First-principles data

Within r²SCAN, an In atom (bonded to 6 O; to 5 O without the defect; 3.40 Å from the defect) at an O vacancy (charge +2; the missing O was bonded to 4 Zn; nearest metals Zn at 1.5 Å, Zn at 1.9 Å, Zn at 2.8 Å, Zn at 2.9 Å and Zn at 3.0 Å) in amorphous In-Zn mixed oxide with a molar In-to-Zn ratio of 1:3 (remark: such values missed their lab check, which had only other elements; a learned potential made the glass; includes a lasting rearrangement of the glass) is found to have a QCC C_Q for In-115 of -219 MHz and an electric field gradient asymmetry parameter of 0.55.
An In atom (bonded to 4 O; to 5 O without the defect; 2.29 Å from the defect) at an O vacancy (charge 0; the missing O was bonded to 2 In and 1 Ga; nearest metals In at 1.4 Å, In at 2.3 Å, Ga at 2.4 Å, In at 3.1 Å and Zn at 3.2 Å) in InGaZnO4 (amorphous, quench rate = 3 K/ps) was studied in LAK on r2SCAN geometries (remark: such values missed their lab check, which had only other elements; a learned potential made the glass), where its QCC C_Q for In-115 equals -183 MHz.
An In atom (bonded to 6 O; 3.99 Å from the defect) at an O vacancy (charge +2; the missing O was bonded to 4 In; nearest metals In at 2.3 Å, In at 2.3 Å, In at 2.5 Å, In at 2.7 Å and Ga at 3.8 Å) in amorphous In-Ga mixed oxide with a molar In-to-Ga ratio of 2:1 was studied in r²SCAN (remark: such values missed their lab check, which had only other elements; a learned potential made the glass), where its QCC C_Q for In-115 equals -76 MHz and its electric field gradient asymmetry parameter equals 0.45.
Within HSE06 on r2SCAN geometries, an In atom (bonded to 5 O; to 6 O without the defect; 2.00 Å from the defect) at an O vacancy (charge +2; the missing O was bonded to 4 In; nearest metals In at 2.0 Å, In at 2.6 Å, In at 2.6 Å, In at 2.7 Å and In at 3.6 Å) in amorphous InGaZnO_x (In/Ga/Zn molar ratio 4/1/1) (remark: such values missed their lab check, which had only other elements; a learned potential made the glass; includes a lasting rearrangement of the glass) is found to have a QCC C_Q for In-115 of -259 MHz.
An In atom (bonded to 5 O; 3.12 Å from the defect) at interstitial H (charge -1; as a hydroxyl; nearest metals Zn at 2.5 Å, Zn at 2.5 Å, In at 2.7 Å, In at 2.9 Å and Zn at 3.0 Å) in amorphous In-Zn mixed oxide with a molar In-to-Zn ratio of 1:2 was studied in LAK on r2SCAN geometries (remark: such values missed their lab check, which had only other elements; a learned potential made the glass; it may ionize in a larger cell; metals trap two of the electrons, and in HSE06 such forms are almost never as stable as charge +1; includes a lasting rearrangement of the glass), where its QCC C_Q for In-115 equals -113 MHz.
Within HSE06 on r2SCAN geometries, an In atom (bonded to 6 O at 2.14 to 2.28 Å) in amorphous In-Ga-Zn oxide (In:Ga:Zn = 3:2:1) (defect-free, quenched sample 7) (remark: such values missed their lab check, which had only other elements; a learned potential made the glass) is found to have a QCC C_Q for In-115 of -140 MHz.
Within LAK on r2SCAN geometries, an In atom (bonded to 6 O; 2.09 Å from the defect) at an O vacancy (charge +2; the missing O was bonded to 3 In; nearest metals In at 1.9 Å, In at 2.1 Å, In at 3.0 Å, In at 3.6 Å and In at 3.7 Å) in amorphous In-Zn mixed oxide with a molar In-to-Zn ratio of 5:1 (remark: such values missed their lab check, which had only other elements; a learned potential made the glass; includes a lasting rearrangement of the glass) is found to have a QCC C_Q for In-115 of 174 MHz.
Within HSE06 on r2SCAN geometries, an In atom (bonded to 6 O at 2.12 to 2.40 Å) in amorphous In-Zn mixed oxide with a molar In-to-Zn ratio of 2:1 (sample 4, generated by quenching, no defect introduced) (remark: such values missed their lab check, which had only other elements; a learned potential made the glass) is found to have a QCC C_Q for In-115 of -238 MHz.
Within LAK on r2SCAN geometries, an In atom (bonded to 5 O; to 6 O without the defect; 2.41 Å from the defect) at an O vacancy (charge +2; the missing O was bonded to 3 In and 1 Zn; nearest metals In at 2.2 Å, Zn at 2.4 Å, In at 2.4 Å, In at 2.5 Å and Zn at 2.8 Å) in amorphous In-Ga-Zn oxide (In:Ga:Zn = 2:1:3) (remark: such values missed their lab check, which had only other elements; a learned potential made the glass) is found to have a QCC C_Q for In-115 of 307 MHz.
An In atom (bonded to 6 O; 3.02 Å from the defect) at an O vacancy holding two H (charge +2; as one H on metal and a hydroxyl; the missing O was bonded to 3 In and 1 Ga; nearest metals Ga at 1.8 Å, In at 2.2 Å, In at 2.5 Å, In at 2.8 Å and In at 3.6 Å) in amorphous InGaZnO_x (In/Ga/Zn molar ratio 10/1/1) was studied in HSE06 on r2SCAN geometries (remark: such values missed their lab check, which had only other elements; a learned potential made the glass; includes a lasting rearrangement of the glass), where its QCC C_Q for In-115 equals -172 MHz.
Within r²SCAN, an In atom (with a share of the trapped electrons; neighbours O at 2.08, 2.08 and 2.31 Å; nearest metal In at 2.66 Å; 3.72 Å from the defect) at interstitial H (charge -1; as a hydroxyl; nearest metals In at 2.5 Å, In at 2.5 Å, In at 2.8 Å, In at 3.0 Å and In at 3.3 Å) in amorphous In-Ga mixed oxide with a molar In-to-Ga ratio of 3:1 (remark: such values missed their lab check, which had only other elements; a learned potential made the glass; it may ionize in a larger cell; metals trap two of the electrons, and in HSE06 such forms are almost never as stable as charge +1; includes a lasting rearrangement of the glass) is found to have a QCC C_Q for In-115 of 565 MHz and an electric field gradient asymmetry parameter of 0.49.
An In atom (bonded to 6 O; 3.41 Å from the defect) at an O vacancy holding two H (charge 0; as two H on metals; the missing O was bonded to 2 In and 2 Ga; nearest metals Ga at 2.2 Å, In at 2.3 Å, In at 2.4 Å, Ga at 2.5 Å and In at 3.4 Å) in amorphous InGaZnO_x (In/Ga/Zn molar ratio 2/3/1) was studied in r²SCAN (remark: such values missed their lab check, which had only other elements; a learned potential made the glass), where its QCC C_Q for In-115 equals -188 MHz and its electric field gradient asymmetry parameter equals 0.83.
Within HSE06 on r2SCAN geometries, an In atom (bonded to 6 O at 2.00 to 2.60 Å) in amorphous In-Ga mixed oxide with a molar In-to-Ga ratio of 1:1 (sample 8, generated by quenching, no defect introduced) (remark: such values missed their lab check, which had only other elements; a learned potential made the glass) is found to have a QCC C_Q for In-115 of -439 MHz.
An In atom (bonded to 6 O at 2.11 to 2.29 Å) (the higher in coupling of 2 such) in amorphous In-Ga mixed oxide with a molar In-to-Ga ratio of 1:2 (sample 5, generated by quenching, no defect introduced) was studied in r²SCAN (remark: such values missed their lab check, which had only other elements; a learned potential made the glass), where its QCC C_Q for In-115 equals 205 MHz and its electric field gradient asymmetry parameter equals 0.50.
Within HSE06 on r2SCAN geometries, an In atom (bonded to 5 O; 3.62 Å from the defect) at an O vacancy holding one H (charge +1; as H on metal; the missing O was bonded to 3 In; nearest metals In at 2.0 Å, In at 2.1 Å, In at 2.3 Å, Zn at 2.8 Å and Ga at 3.3 Å) in amorphous InGaZnO_x (In/Ga/Zn molar ratio 3/1/1) (remark: such values missed their lab check, which had only other elements; a learned potential made the glass; includes a lasting rearrangement of the glass) is found to have a QCC C_Q for In-115 of -210 MHz.